Computed values

* KAl₁₁O₁₈H₂ in #166: a learned potential, on a structure that the potential relaxed and DFT didn't equilibrium volume V0 from ML force field relaxation only (no DFT relaxation) 9.74 Å³/atom, formation energy from a machine-learning potential on its own relaxed structure without DFT relaxation -3.196 eV per atom, energy relative to competing phases from a machine-learning potential, on a geometry optimized with the potential but not with DFT 19 meV atom⁻¹